Computed values

According to PBE0-D3(BJ), gaseous CdCl has a coordination bond length Cd-Cl, central atom to ligand of 2.355 Å, an intrinsic atomic orbital charge on the central Cd of 0.75 e and a QTAIM atomic charge q(Cd) at the central atom of 0.58 e.